Computed values

Within r²SCAN+rVV10 with HSE06's edges, cubic CoNi3Si8 (No. 221) is found to have an n-type Schottky barrier height on SrTiO3(001) (r2SCAN+rVV10 with HSE06 band edges) of 0.81 eV and a hole barrier height Φ_h of the Schottky contact to SrTiO3(001), calculated with r2SCAN+rVV10 and HSE06 band-edge positions of 2.54 eV.